DFT results

Li<sub>8</sub>NiPd<sub>3</sub>Si<sub>4</sub> (P-43m) was studied in DFT-r2SCAN, where its B<sub>0</sub> equals 90 GPa. Cu<sub>2</sub>(NH<sub>3</sub>)<sub>4</sub>SO<sub>4</sub> (I-4) was studied in r2SCAN+U, where its B<sub>0</sub> equals 31 GPa.